Ti-doped Ge (Fd-3m, 3.4×10²⁰ cm⁻³, 0.781 at.% substitutional Ti), neutral dopants in a periodic supercell, undoped r2SCAN lattice parameters, without SOC, CBM taken at L by LAK on r2SCAN geometries (remark: not checked against measurements) -> mean energy of the Ti d level in the conduction band (above the valence band edge) 0.990 eV, bottom of the Ti d level in the conduction band (above the valence band edge) 0.68 eV, top of the Ti d level in the conduction band (above the valence band edge) 1.46 eV, filling of the Ti d level in the conduction band 0.0 %, share on Ti of the Ti d level in the conduction band 63 %
Ti-doped In2O3 (Ia-3, 4.8×10²⁰ cm⁻³, 1.56% of In sites substituted), neutral dopant in a periodic supercell, site coordinated by 6 O, undoped r2SCAN lattice parameters, site symmetry 2, without SOC by LAK on r2SCAN geometries (remark: not checked against measurements; another form is close in energy, and other methods may prefer it) -> mean energy of the Ti d level in the conduction band (above the valence band edge) 3.76 eV, bottom of the Ti d level in the conduction band (above the valence band edge) 3.54 eV, top of the Ti d level in the conduction band (above the valence band edge) 4.20 eV, filling of the Ti d level in the conduction band 0.0 %, share on Ti of the Ti d level in the conduction band 68 %